DFT results

compound; space group; system; theory; remark; result
pyrite-type PdN2; Pa-3; Y substituting for Pd, 1 in 8; DFT (r2SCAN); -; calculated energy of the lowest unoccupied state relative to the highest occupied state 0.000 eV
LaAlTa2O8; Cm, No. 8; F_{O} center (site 4 of 8), doped with 12.5% fluorine; revPBE0; -; calculated energy of the lowest unoccupied state relative to the highest occupied state 0.000 eV
SrAg2SiTe4; I222; In substituting for Si, 1 in 4; hybrid DFT (HSE06); -; calculated energy of the lowest unoccupied state relative to the highest occupied state 0.000 eV
Ga6PAs3Sb2; C222; neutral Sb vacancy, 24-atom cell; DFT-PBEsol; doubtful: it relaxed to a cell whose proportions differ from the given one's by over 8%; calculated energy of the lowest unoccupied state relative to the highest occupied state 0.000 eV
Mg2Zn3S4Se; Cm, No. 8; neutral V_{Zn} center (next to 3 S and 1 Se), 30 atoms/cell; DD-r²SCANH; doubtful: the moment doesn't fit the electron count, so bands are partly filled on this k-mesh; "calculated energy of the lowest unoccupied state relative to the highest occupied state 0.000 eV; net magnetic moment of the simulation cell (spin only) 1 μB; max. atomic spin moment ms 0.381 μB"
berndtite (stannic sulfide); P-3m1, No. 164; Ca_{Sn} center, sublattice concentration 1/9; HSE06+D3(BJ); -; calculated energy of the lowest unoccupied state relative to the highest occupied state 0.000 eV
InGa5AlSb7; Cm, No. 8; close dopant pair; DFT-PBEsol; -; calculated energy of the lowest unoccupied state relative to the highest occupied state 0.042 eV
β-trilithium hexafluorovanadate; -; neutral v_{Li} center (site 5 of 5), 60 atoms/cell; HISS; -; "calculated energy of the lowest unoccupied state relative to the highest occupied state 0.545 eV; net magnetic moment of the simulation cell (spin only) 11 μB; max. atomic spin moment ms 1.647 μB"
K2NiF4-type Rb2NiF4; -; Cu_{Ni} center, sublattice concentration 1/4; hybrid DFT (HSE06); -; "calculated energy of the lowest unoccupied state relative to the highest occupied state 3.976 eV; net magnetic moment of the simulation cell (spin only) 1 μB; max. atomic spin moment ms 1.785 μB"
BaMo6Te6; P-6; -; HISS; -; calculated energy of the lowest unoccupied state relative to the highest occupied state 0.120 eV
chalcopyrite ZnSnAs2; I-42d; -; optB88-vdW+U; -; calculated energy of the lowest unoccupied state relative to the highest occupied state 0.026 eV
UGeO4; I41/a; neutral Ge-on-U antisite, 24-atom cell; MVS; -; calculated energy of the lowest unoccupied state relative to the highest occupied state 0.240 eV
TaNb5As2P4; P1, No. 1; neutral As_{Nb} center (site 3 of 5), 48 atoms/cell; hybrid DFT (HSE06); -; calculated energy of the lowest unoccupied state relative to the highest occupied state 0.000 eV
B6P2AsSb3; P3m1; neutral B vacancy (next to 3 As and 1 Sb), 48-atom cell; optB86b-vdW; -; calculated energy of the lowest unoccupied state relative to the highest occupied state 0.000 eV
Mo4SSe5Te2; P3m1; neutral Mo vacancy (site 4 of 4), 36-atom cell; HSE06+D3(BJ); doubtful: the moment doesn't fit the electron count, so bands are partly filled on this k-mesh; "calculated energy of the lowest unoccupied state relative to the highest occupied state 0.000 eV; net magnetic moment of the simulation cell (spin only) 1 μB; max. atomic spin moment ms 0.207 μB"
Nb3S5; P1, No. 1; Ta_{Nb} center (site 3 of 6), sublattice concentration 1/12; DFT-PBEsol; -; calculated energy of the lowest unoccupied state relative to the highest occupied state 0.000 eV